DFT results

- Ti6MoFe in I4/mmm, Nb dopant on a Mo site, site fraction 1/4: HSE06 hybrid DFT (remark: doubtful: it includes the strain energy of another functional's geometry) substitution energy 1.0 eV
- VSe5 in Cmcm, two-dimensional (2D) nanosheet, 2 layers thick: r2SCAN+rVV10 spin polarisation near the Fermi level 37.73 %, largest spin moment on one atom 1.289 μB
- Mg3AuZn8 in Cm, neutral Mg vacancy (next to 3 Au, 1 Mg and 12 Zn), 36-atom cell, from the pure elements: r2SCAN meta-GGA formation energy 1.2 eV
- Ca3HfZr2N6 in C2/m, Ge dopant on a N site (next to 3 Ca, 2 Hf and 1 Zr), site fraction 1/18: PET-OMat-S (machine-learned potential) substitution energy 5.8 eV